r2SCAN+rVV10 shifted to the HSE06 gap run on MnZnBaSe3 (space group Cmcm) finished: RI (long-wavelength limit) = 2.50, high-frequency relative permittivity = 6.24, n at 589 nm = 2.65, static electronic birefringence = 0.058, birefringence at 589 nm = 0.074, absorption threshold for vertical transitions at α = 1 μm⁻¹ = 3.02 eV
r²SCAN run on GaZnAgS3 (space group Cm) finished: elastic constant C11 = 120 GPa, elastic constant C12 = 40.5 GPa, elastic constant C13 = 56.0 GPa, elastic constant C22 = 110 GPa, elastic constant C23 = 53.4 GPa, elastic constant C33 = 112 GPa